Al3Fe2Ir (space group P4/mmm, no. 123) by DFT-PBEsol -> softest optical mode frequency at q = 0 (negative if unstable) 128.1 1/cm